{"compound": "Ba₄Tl₃InBi₄", "space_group": "Cm, No. 8", "method": "PBEsol", "enthalpy of formation [eV per atom]": -0.6}
{"compound": "CdBe₆S₇", "space_group": "R3m, No. 160", "method": "SevenNet-0 (machine-learned potential)", "mean atomic volume [Å3/atom]": 16}
{"compound": "AlBN₂", "space_group": "Pmc2₁, No. 26", "system": "-1.2% (100) biaxial strain", "method": "r2SCAN", "distance from B to its farthest first-shell neighbor [Å]": 1.684, "perpendicular strain ε⊥ along the (100) normal [%]": 0.597}
{"compound": "RbCs₂As", "space_group": "Fm3̄m, No. 225", "method": "PET-MAD-S 1.6 (machine-learned potential)", "mean atomic volume [Å3/atom]": 42}